HSE06 hybrid DFT gives the (010) surface of NiGeP3 (Cc) (5.3 Å film) a WF of 4.6 eV. MGGAC predicts that the (10-10) surface of La2Ir (P-3m1) (7.3 Å film) has a WF of 2.5 eV. DFT (PBEsol) gives a (11-20) film of TaTiSi2 (about 7 Å thick ({110} on the underlying cubic axes), with C for the outermost Si) a WF of 4.8 eV. DFT-LDA gives the (0001) surface of Pt3Te8 (R-3, #148) (10.8 Å thin film) a WF of 4.9 eV. DFT (PBEsol) predicts that the (001) surface of rubidium (I4/mmm, #139) (16.0 Å thin film) has a WF of 2.1 eV. Experimentally, Rb (Im-3m) has a work function of 2.13 eV (mean of literature values). HISS+SOC predicts that the (100) surface of IrSiZr (Pnma, #62) (6.5 Å thin film) has a WF of 4.7 eV. TASK predicts that the (001) surface of AlAu (P4/nmm, #129) (5.3 Å thin film) has a WF of 4.1 eV. DFT (PBEsol) gives a (100)-oriented film of Co4FeGe (approximately 15 Å thick, indexed in the ordered unit cell, with Ir on the outermost Co sites) a WF of 5.2 eV. DFT-LDA predicts that a (110) film of Ba2AuP (about 8 Å thick (on the ordered crystal's own axes), with Bi for the outermost P) (remark: doubtful) has a WF of 3.5 eV. DFT (PBEsol) gives the (10-10) surface of hexagonal Laves phase V2Zr (4.5 Å thin film) a WF of 3.6 eV. DFT (PBEsol) gives the (010) surface of Co4Ni (Immm, #71) (3.5 Å thin film) a WF of 4.8 eV. DFT (PBEsol) predicts that the (0001) surface of Fe (R-3m) (13.5 Å film) has a WF of 5.3 eV. Experimentally, Fe (Im-3m) has a work function of 4.48 eV (thermionic emission). r2SCAN+rVV10 predicts that the (010) surface of VW2Si6 (Immm) (7.8 Å film) has a WF of 4.5 eV. HSE12s predicts that the (0001) surface of AgAu2Zn4 (R-3m, #166) (20.7 Å thin film) has a WF of 4.1 eV. HSE06 hybrid DFT predicts that the (110) surface of As5HfLa4 (I4, #79) (13.3 Å thin film) has a WF of 2.6 eV. r2SCAN meta-GGA predicts that a (110)-oriented film of Ag3Al2Cu (approximately 9 Å thick, indexed in the ordered unit cell, with Pt on the outermost Ag sites) (remark: doubtful) has a WF of 4.6 eV.